{"compound": "Si(100)-(2×1) with every dimer capped by one OH and one H, the OH groups aligned on one side of the row", "system": "C atom (in a molecule with no bond to the surface; bonded to 3 H and Si; one of 3 alike) of intact adsorbed SiMe3(NMe2), adsorbed at a surface density of 0.85 × 10¹⁴ per cm²", "method": "r2SCAN on r2SCAN+rVV10 geometries", "initial-state Bader charge of C (no core hole) [e]": -0.77, "Bader charge of C with the core hole (hole charge included) [e]": -1.39, "adsorbate Bader electron gain in the core-hole state (overstates charge transfer)": 0.05, "peak-to-peak variation of the initial-state carbon 1s shift among like atoms [eV]": 0.32}
{"compound": "amorphous phase of In-Ga-Zn-O with 4:2:3 cation stoichiometry", "system": "O atom (bonded to 4 In; 2.43 Å from the defect) at an O vacancy holding one H (charge -1; as H on metal; the missing O was bonded to 3 In; nearest metals In at 1.4 Å, In at 2.1 Å, In at 2.3 Å, Zn at 2.9 Å and Zn at 3.3 Å)", "method": "DFT-r2SCAN", "remark": "such values missed their lab check; a learned potential made the glass; it may ionize in a larger cell; metals trap two of the electrons, and in HSE06 such forms are almost never as stable as charge +1", "oxygen-17 quadrupolar coupling C_Q [MHz]": 3.49, "EFG tensor asymmetry": 0.73}